Computed values

transition-state theory on optB88-vdW//r2SCAN+rVV10 gives the reaction O-[C5H15N2Si]* + MoCl5 → O-MoCl4* + [C5H15N2Si]Cl at a full inhibitor layer of tris(dimethylamino)(methyl)silane (bound by SiMe(NMe2)3 + H* → SiC5H15N2* + C2H7N; 1.4 per nm²) on a-SiO2 with an OH site density of 4.1 sites/nm² (cell footprint 1.45 nm², gas pressure set to 10 Pa) (remark: not checked against measurements; one patch of a glass that a learned potential made; the adsorbed precursor is ionized, so this holds only at about one per cell; the slab has a lower form; with estimated vibrations) a log10 of the first-order rate constant for reaction of the adsorbed species, in s⁻¹, at 400 °C of -2.7.